Ga3AlN3As (space group Cm), Si substituting for Ga (next to 4 N), 8.33% Si | GGA-PBEsol | density of states within about 0.4 eV of the Fermi energy 0.106 states/eV per atom